Relaxed structures from a DFT study of Ge on As's site at the As core of the 90° Shockley partial in BAs (F-43m)

They can include metastable forms and reference structures, such as a clean host or a free molecule. Learned potentials proposed many of the starting structures, and made any amorphous part.

The defect in the dipole's cell (As287B288Ge, charge -3), relaxed in r2SCAN:
576
Lattice="16.5858 -16.6472 0.0114 18.557 16.6472 -0.0169 0 0 13.5337" pbc="T T T"
As 17.337 -14.206 0.031
B 19.246 -13.494 0.029
As 13.29 -11.448 0.018
As 19.158 -11.422 0.02
B 15.241 -10.739 0.021
B 21.073 -10.699 0.014
As 9.283 -8.687 0.015
As 15.206 -8.657 0.017
As 21.045 -8.645 0.011
B 17.163 -7.964 0.017
As 17.183 -5.888 0.017
As 22.993 -5.907 0.003
B 24.938 -5.25 0.015
B 7.258 -5.172 0.011
B 13.264 -5.176 0.012
B 19.145 -5.198 0.014
As 24.973 -3.198 0.016
As 7.192 -3.08 0.005
As 13.342 -3.088 0.014
As 19.232 -3.124 0.017
B 3.219 -2.43 0.029
B 15.356 -2.415 0.017
B 21.201 -2.443 0.007
As 32.371 -0.375 -0.001
As 15.575 -0.34 0.032
B 17.562 0.349 0.02
B 1.013 0.353 0.05
As 17.795 2.423 0.017
As 30.004 2.363 0.014
As 6.494 2.49 0.01
As 12.063 2.555 0.026
B 25.834 3.006 0.001
B 19.787 3.113 0.015
B 31.943 3.121 0.014
B 13.999 3.181 0.012
As 25.85 5.122 -0.001
As 14.076 5.232 0.008
As 19.891 5.189 0.011
B 27.844 5.837 -0.001
B 16.02 5.907 0.008
B 21.876 5.87 0.011
As 16.052 7.968 0.006
As 21.907 7.956 0.008
B 12.196 8.636 0.004
B 17.995 8.662 0.005
B 23.877 8.65 0.007
As 12.188 10.67 0.009
As 17.976 10.733 0.003
As 23.86 10.748 0.003
B 14.108 11.38 -0.008
B 19.916 11.432 0.005
As 19.841 13.508 0.007
B 15.949 14.18 -0.004
B 26.922 -2.585 0.056
As 3.004 -0.337 0.077
B 6.746 0.394 0.081
As 27.222 -0.578 0.263
B 11.602 0.572 0.301
B 9.95 0.567 0.996
As 9.328 2.543 1.529
As 10.304 -3.007 1.593
As 29.471 -0.548 1.57
B 7.365 5.973 1.645
As 14.414 -14.22 1.717
B 16.338 -13.503 1.72
As 16.24 -11.43 1.712
As 22.043 -11.394 1.696
B 12.258 -10.787 1.708
B 18.175 -10.73 1.711
As 12.238 -8.676 1.701
As 18.141 -8.657 1.707
As 23.934 -8.643 1.68
B 8.292 -7.968 1.707
B 14.212 -7.97 1.709
B 20.082 -7.957 1.704
B 25.876 -7.994 1.694
As 25.875 -5.964 1.701
As 14.231 -5.875 1.71
As 20.101 -5.892 1.704
As 8.291 -5.842 1.698
B 27.813 -5.329 1.721
B 16.214 -5.193 1.71
B 22.051 -5.209 1.699
B 10.281 -5.126 1.651
As 27.814 -3.309 1.745
As 4.246 -3.105 1.722
As 16.299 -3.112 1.715
As 22.126 -3.141 1.703
B 29.708 -2.575 1.689
B 24.082 -2.482 1.712
B 6.202 -2.366 1.733
B 12.386 -2.354 1.687
B 18.289 -2.426 1.71
As 18.491 -0.352 1.712
As 24.258 -0.398 1.695
B 20.5 0.333 1.697
B 33.245 0.341 1.702
B 14.691 0.366 1.731
As 26.747 2.307 1.732
As 14.898 2.442 1.706
As 20.75 2.404 1.701
As 3.646 2.455 1.713
B 28.877 2.97 1.698
B 16.861 3.127 1.706
B 22.791 3.064 1.7
B 5.521 3.197 1.693
B 11.178 3.309 1.687
As 28.832 5.109 1.692
As 16.964 5.2 1.7
As 22.862 5.157 1.699
As 11.205 5.313 1.692
B 24.864 5.829 1.705
B 13.143 5.939 1.697
B 18.928 5.891 1.7
As 24.879 7.948 1.697
As 13.16 7.974 1.699
As 18.965 7.967 1.698
B 15.091 8.662 1.697
B 20.926 8.661 1.697
As 15.071 10.718 1.696
As 20.911 10.744 1.698
B 16.995 11.421 1.695
B 22.865 11.454 1.697
As 16.919 13.489 1.693
B 18.833 14.199 1.697
As 18.627 16.291 1.709
As 12.727 -0.282 1.771
B 26.239 0.275 1.799
B 3.975 0.375 1.779
As 6.04 -0.266 1.874
As 9.846 -0.237 3.031
B 9.405 -2.299 3.294
B 8.351 3.281 3.251
As 8.332 5.303 3.314
As 17.335 -14.206 3.412
B 19.244 -13.491 3.412
As 13.283 -11.456 3.4
As 19.155 -11.425 3.402
B 15.237 -10.746 3.401
B 21.073 -10.717 3.395
As 9.281 -8.689 3.397
As 15.205 -8.663 3.399
As 21.041 -8.659 3.393
B 11.25 -7.957 3.388
B 17.162 -7.968 3.398
B 22.972 -7.972 3.379
As 17.184 -5.891 3.398
As 22.978 -5.929 3.389
As 11.258 -5.837 3.371
B 24.916 -5.293 3.389
B 13.252 -5.161 3.402
B 19.146 -5.199 3.396
B 7.31 -5.113 3.399
As 24.949 -3.263 3.401
As 30.633 -3.197 3.41
As 13.309 -3.064 3.411
As 19.234 -3.125 3.398
As 7.299 -2.976 3.395
B 26.867 -2.601 3.426
B 3.199 -2.434 3.406
B 15.339 -2.408 3.409
B 21.201 -2.44 3.397
As 21.402 -0.367 3.409
As 32.288 -0.379 3.365
As 2.975 -0.341 3.423
As 15.548 -0.333 3.445
B 23.39 0.284 3.427
B 30.264 0.292 3.353
B 0.999 0.353 3.405
B 11.788 0.397 3.445
B 17.553 0.351 3.416
As 17.796 2.424 3.397
As 23.731 2.351 3.424
As 29.971 2.368 3.38
As 12.026 2.484 3.374
As 6.472 2.558 3.398
B 25.823 3.002 3.444
B 13.975 3.144 3.394
B 19.789 3.113 3.391
B 31.927 3.11 3.382
As 25.846 5.119 3.416
As 14.064 5.21 3.389
As 19.894 5.192 3.389
B 27.842 5.832 3.391
B 16.013 5.895 3.391
B 21.882 5.874 3.388
B 10.252 5.973 3.376
As 10.252 7.997 3.384
As 16.046 7.961 3.389
As 21.915 7.967 3.386
B 12.197 8.643 3.393
B 17.99 8.657 3.389
B 23.892 8.67 3.387
As 12.186 10.675 3.403
As 17.971 10.729 3.388
As 23.888 10.781 3.384
B 14.1 11.393 3.394
B 19.909 11.427 3.388
As 19.829 13.503 3.387
B 15.938 14.183 3.384
As 26.651 -0.59 3.57
B 6.93 0.563 3.699
B 8.573 0.559 4.406
As 9.191 2.525 4.93
As 10.292 -3.008 5.044
B 7.371 5.958 5.031
As 14.392 -14.225 5.099
B 16.325 -13.511 5.101
As 16.233 -11.437 5.096
As 22.039 -11.388 5.094
B 12.28 -10.756 5.09
B 18.169 -10.736 5.094
As 12.252 -8.661 5.081
As 18.134 -8.664 5.091
As 23.936 -8.649 5.066
B 8.29 -7.974 5.09
B 14.22 -7.963 5.089
B 20.074 -7.969 5.086
B 25.874 -7.983 5.083
As 25.869 -5.954 5.09
As 8.291 -5.85 5.087
As 14.238 -5.875 5.087
As 20.09 -5.906 5.088
B 27.805 -5.298 5.101
B 16.218 -5.194 5.089
B 22.032 -5.231 5.084
B 10.275 -5.129 5.069
As 27.786 -3.267 5.115
As 22.098 -3.175 5.09
As 4.226 -3.124 5.088
As 16.305 -3.117 5.091
B 24.039 -2.558 5.097
B 29.651 -2.498 5.094
B 6.16 -2.37 5.085
B 18.291 -2.426 5.088
B 12.337 -2.348 5.124
As 24.308 -0.535 5.126
As 18.486 -0.35 5.093
As 29.461 -0.41 5.096
B 20.458 0.341 5.084
B 27.522 0.292 5.149
B 33.219 0.338 5.078
B 3.852 0.37 5.126
B 14.573 0.371 5.15
As 26.984 2.332 5.11
As 14.883 2.441 5.094
As 20.728 2.412 5.087
As 3.64 2.46 5.093
B 16.857 3.122 5.087
B 22.748 3.089 5.088
B 28.954 3.074 5.092
B 5.523 3.215 5.094
B 11.129 3.181 5.061
As 11.177 5.241 5.064
As 16.963 5.197 5.083
As 22.848 5.172 5.084
As 28.878 5.161 5.081
B 13.122 5.905 5.08
B 18.928 5.887 5.082
B 24.848 5.85 5.088
As 13.147 7.956 5.082
As 18.965 7.963 5.08
As 24.872 7.957 5.081
B 15.084 8.649 5.08
B 20.924 8.654 5.079
As 15.068 10.707 5.081
As 20.906 10.737 5.077
B 16.991 11.423 5.078
B 22.858 11.441 5.076
As 16.918 13.496 5.08
B 18.835 14.201 5.079
As 18.63 16.293 5.078
As 5.803 -0.287 5.176
As 12.495 -0.258 5.245
As 8.678 -0.266 6.409
B 9.136 -2.329 6.668
B 8.348 3.26 6.663
As 8.324 5.288 6.718
As 17.332 -14.208 6.795
B 19.242 -13.497 6.794
As 13.284 -11.452 6.787
As 19.154 -11.427 6.787
B 15.236 -10.742 6.788
B 21.068 -10.706 6.781
As 9.281 -8.691 6.783
As 15.203 -8.66 6.784
As 21.037 -8.655 6.778
B 11.254 -7.97 6.77
B 17.16 -7.967 6.783
B 22.969 -7.972 6.762
As 11.271 -5.861 6.753
As 17.179 -5.891 6.784
As 22.975 -5.931 6.773
B 24.913 -5.296 6.789
B 7.258 -5.173 6.778
B 13.263 -5.177 6.778
B 19.139 -5.201 6.781
As 24.939 -3.27 6.793
As 30.624 -3.19 6.783
As 7.192 -3.08 6.772
As 13.341 -3.09 6.78
As 19.222 -3.128 6.784
B 26.847 -2.592 6.801
B 3.217 -2.43 6.794
B 15.354 -2.416 6.781
B 21.185 -2.443 6.779
As 26.621 -0.576 6.751
As 21.358 -0.367 6.773
As 32.315 -0.371 6.778
As 2.996 -0.338 6.837
As 15.57 -0.34 6.794
B 17.552 0.349 6.78
B 23.327 0.284 6.753
B 30.352 0.282 6.803
B 0.999 0.352 6.808
B 6.747 0.394 6.848
As 23.716 2.346 6.759
As 17.791 2.422 6.781
As 29.987 2.357 6.79
As 6.494 2.489 6.776
As 12.064 2.556 6.793
B 25.817 2.993 6.768
B 19.781 3.114 6.78
B 31.929 3.117 6.782
B 14 3.18 6.779
As 25.842 5.113 6.764
As 14.076 5.231 6.775
As 19.889 5.19 6.777
B 27.838 5.83 6.77
B 16.02 5.907 6.774
B 21.874 5.871 6.778
B 10.251 5.953 6.752
As 10.252 7.985 6.758
As 16.052 7.969 6.773
As 21.906 7.957 6.774
B 12.192 8.648 6.772
B 23.877 8.649 6.775
B 17.994 8.663 6.771
As 12.179 10.688 6.78
As 17.975 10.735 6.77
As 23.86 10.747 6.77
B 14.098 11.399 6.765
B 19.914 11.433 6.77
As 19.839 13.509 6.772
B 15.933 14.188 6.768
B 11.603 0.572 7.068
B 9.952 0.567 7.762
As 9.328 2.544 8.296
As 23.933 -8.646 8.447
B 10.281 -5.127 8.418
As 10.304 -3.008 8.36
B 7.364 5.971 8.412
As 14.411 -14.22 8.482
B 16.335 -13.504 8.485
As 16.239 -11.431 8.479
As 22.042 -11.396 8.463
B 12.255 -10.79 8.477
B 18.173 -10.732 8.477
As 12.236 -8.679 8.468
As 18.138 -8.66 8.474
B 8.291 -7.97 8.475
B 14.211 -7.972 8.476
B 20.077 -7.962 8.471
B 25.877 -7.998 8.463
As 25.875 -5.971 8.471
As 14.229 -5.877 8.477
As 20.094 -5.898 8.472
As 8.291 -5.844 8.464
B 27.799 -5.285 8.482
B 16.21 -5.195 8.477
B 22.039 -5.219 8.466
As 22.109 -3.151 8.471
As 27.789 -3.244 8.503
As 4.246 -3.104 8.487
As 16.292 -3.115 8.482
B 24.056 -2.494 8.476
B 29.688 -2.51 8.474
B 6.202 -2.366 8.499
B 12.386 -2.354 8.453
B 18.278 -2.427 8.478
As 29.375 -0.47 8.465
As 18.455 -0.351 8.483
As 24.175 -0.398 8.468
As 12.727 -0.282 8.538
B 20.434 0.336 8.471
B 33.244 0.341 8.464
B 3.972 0.375 8.541
B 14.691 0.365 8.498
As 26.736 2.283 8.487
As 14.898 2.441 8.473
As 20.731 2.405 8.471
As 3.644 2.454 8.479
B 28.866 2.959 8.469
B 16.861 3.126 8.474
B 22.772 3.071 8.47
B 5.52 3.196 8.459
B 11.179 3.31 8.454
As 28.828 5.099 8.464
As 16.964 5.199 8.467
As 22.855 5.159 8.468
As 11.205 5.314 8.46
B 24.861 5.82 8.473
B 13.143 5.942 8.463
B 18.928 5.891 8.467
As 24.878 7.943 8.465
As 13.159 7.98 8.464
As 18.965 7.967 8.464
B 15.09 8.666 8.462
B 20.925 8.661 8.464
As 15.069 10.723 8.461
As 20.91 10.745 8.463
B 16.993 11.425 8.461
B 22.865 11.454 8.463
As 16.918 13.494 8.458
B 18.832 14.2 8.461
As 18.623 16.292 8.467
As 6.038 -0.266 8.639
B 26.183 0.265 8.558
As 9.847 -0.237 9.798
B 8.351 3.281 10.018
B 22.969 -7.975 10.145
As 11.257 -5.838 10.138
B 9.405 -2.299 10.06
B 30.37 0.289 10.104
As 29.991 2.36 10.145
As 12.026 2.484 10.142
B 31.934 3.117 10.149
As 8.333 5.304 10.082
B 10.253 5.975 10.144
As 17.336 -14.206 10.177
B 19.245 -13.492 10.178
As 13.288 -11.453 10.167
As 19.154 -11.425 10.169
B 15.239 -10.743 10.168
B 21.073 -10.718 10.162
As 9.28 -8.692 10.164
As 15.205 -8.662 10.166
As 21.04 -8.662 10.16
B 11.25 -7.958 10.155
B 17.162 -7.968 10.165
As 17.181 -5.892 10.166
As 22.975 -5.935 10.155
B 24.912 -5.302 10.153
B 13.251 -5.161 10.169
B 19.141 -5.201 10.164
B 7.31 -5.113 10.166
As 24.942 -3.277 10.159
As 30.637 -3.191 10.16
As 13.308 -3.065 10.179
As 19.224 -3.129 10.165
As 7.298 -2.975 10.162
B 26.841 -2.605 10.212
B 3.2 -2.434 10.171
B 15.337 -2.408 10.179
B 21.184 -2.445 10.163
As 21.347 -0.369 10.16
As 32.338 -0.369 10.156
As 2.977 -0.341 10.187
As 15.543 -0.333 10.219
B 23.297 0.281 10.163
B 1.003 0.354 10.166
B 11.789 0.397 10.213
B 17.543 0.351 10.194
As 23.715 2.343 10.182
As 17.792 2.424 10.168
As 6.472 2.559 10.165
B 25.825 2.98 10.208
B 13.976 3.144 10.161
B 19.784 3.116 10.163
As 25.846 5.105 10.185
As 14.064 5.211 10.154
As 19.893 5.194 10.159
B 27.841 5.828 10.158
B 16.013 5.894 10.157
B 21.88 5.877 10.157
As 10.254 7.999 10.152
As 16.047 7.96 10.153
As 21.914 7.968 10.154
B 12.195 8.655 10.155
B 17.99 8.657 10.155
B 23.892 8.668 10.153
As 12.185 10.693 10.159
As 17.972 10.729 10.152
As 23.888 10.781 10.151
B 14.104 11.4 10.158
B 19.91 11.428 10.153
As 19.831 13.504 10.151
B 15.944 14.189 10.151
Ge 26.652 -0.589 10.393
B 6.929 0.563 10.465
B 8.572 0.559 11.173
As 24.325 -0.532 11.726
As 9.19 2.525 11.696
As 12.254 -8.659 11.848
As 23.939 -8.645 11.833
B 22.032 -5.23 11.847
B 10.274 -5.128 11.836
As 10.291 -3.008 11.811
B 24.032 -2.548 11.837
B 29.671 -2.499 11.845
As 29.534 -0.398 11.817
B 33.274 0.341 11.843
B 11.129 3.181 11.829
As 11.177 5.24 11.83
As 28.885 5.163 11.846
B 13.122 5.906 11.844
B 7.372 5.961 11.799
As 13.148 7.957 11.843
As 18.964 7.964 11.847
As 24.873 7.956 11.847
B 15.087 8.645 11.844
B 20.924 8.655 11.847
As 15.073 10.701 11.84
As 20.906 10.737 11.844
B 16.995 11.419 11.844
B 22.858 11.442 11.843
As 16.927 13.491 11.839
B 18.843 14.2 11.847
As 14.406 -14.224 11.864
B 16.333 -13.507 11.869
As 16.237 -11.434 11.863
As 22.04 -11.386 11.861
B 12.284 -10.752 11.856
B 18.172 -10.734 11.861
As 18.136 -8.663 11.858
B 8.29 -7.973 11.856
B 14.221 -7.961 11.856
B 20.075 -7.967 11.853
B 25.875 -7.977 11.851
As 14.239 -5.874 11.855
As 20.091 -5.906 11.854
As 25.877 -5.945 11.855
As 8.29 -5.85 11.854
B 27.817 -5.3 11.872
B 16.218 -5.193 11.857
As 27.802 -3.271 11.873
As 22.1 -3.178 11.85
As 4.226 -3.123 11.855
As 16.305 -3.117 11.86
B 6.16 -2.37 11.852
B 18.291 -2.426 11.859
B 12.337 -2.348 11.892
As 18.488 -0.351 11.87
As 5.802 -0.286 11.943
B 20.464 0.34 11.858
B 3.851 0.371 11.893
B 14.573 0.372 11.922
As 27.001 2.326 11.893
As 14.883 2.441 11.863
As 20.731 2.412 11.856
As 3.641 2.461 11.86
B 16.856 3.123 11.857
B 22.754 3.088 11.852
B 28.965 3.077 11.852
B 5.524 3.216 11.862
As 16.963 5.198 11.851
As 22.85 5.171 11.851
B 24.85 5.847 11.854
B 18.928 5.887 11.851
As 18.66 16.295 11.853
As 12.494 -0.258 12.015
B 27.571 0.298 11.982
As 8.677 -0.266 13.176
B 9.136 -2.329 13.435
B 8.348 3.26 13.43
B 11.256 -7.967 13.537
B 22.98 -7.956 13.528
As 11.272 -5.859 13.52
As 30.645 -3.216 13.524
As 21.43 -0.371 13.519
B 23.455 0.281 13.473
B 30.428 0.29 13.509
As 23.752 2.353 13.514
As 8.324 5.288 13.485
B 10.25 5.953 13.519
As 10.253 7.985 13.524
